Computed values

r2SCAN+rVV10 with HSE06 band edges run on TlDySe2 (No. 166), magnesium substituting for dysprosium (Mg_Dy), in the growth environment that most promotes this defect finished: formation energy with Fermi level in mid gap = -0.69 eV